{"formula": "CaC2", "sg": "P-1", "case": "started as P-1 (form 1)", "xc": "DFT (r2SCAN)", "remark": "doubtful: it includes the strain energy of another functional's geometry", "energy difference ΔE with respect to the I4/mmm phase [meV per atom]": 0.27}
{"formula": "body-centered cubic Pd", "xc": "EAM (force field)", "energy difference ΔE with respect to the I4/mmm phase [meV per atom]": 0.00}
{"formula": "Co", "sg": "Cmcm, No. 63", "xc": "MACE-MPA-0 (machine-learned potential)", "energy difference ΔE with respect to the I4/mmm phase [meV per atom]": 166.0}
{"formula": "B3 LiCl", "xc": "vdW-DF", "energy difference ΔE with respect to the I4/mmm phase [meV per atom]": -62.54}
{"formula": "Ta2O5", "sg": "Pbam, No. 55", "xc": "DFT (PBE)", "energy difference ΔE with respect to the I4/mmm phase [meV per atom]": -55.32}
{"formula": "H", "sg": "Cmmm, No. 65", "xc": "rev-vdW-DF2", "energy difference ΔE with respect to the I4/mmm phase [meV per atom]": 3.68}
{"formula": "Cu", "sg": "Fm-3m", "xc": "rSCAN", "remark": "doubtful: it includes the strain energy of another functional's geometry", "energy difference ΔE with respect to the I4/mmm phase [meV per atom]": -39.04}
{"formula": "BaO2", "sg": "I41/amd", "xc": "MACE-MPA-0 (machine-learned potential)", "energy difference ΔE with respect to the I4/mmm phase [meV per atom]": 792.5}
{"formula": "HgF", "sg": "P63mc, No. 186", "xc": "PBEsol+D3(BJ)", "remark": "doubtful: it includes the strain energy of another functional's geometry", "energy difference ΔE with respect to the I4/mmm phase [meV per atom]": 294.3}
{"formula": "Nb2O5", "sg": "Pbam", "xc": "DFT (r2SCAN)", "energy difference ΔE with respect to the I4/mmm phase [meV per atom]": -72.98}
{"formula": "NaSn2", "sg": "Fd-3m, No. 227", "xc": "SevenNet-0 (machine-learned potential)", "energy difference ΔE with respect to the I4/mmm phase [meV per atom]": 109.7}
{"formula": "V2S5", "sg": "Cmmm, No. 65", "xc": "DFT (PBEsol)", "remark": "doubtful: it includes the strain energy of another functional's geometry", "energy difference ΔE with respect to the I4/mmm phase [meV per atom]": -94.62}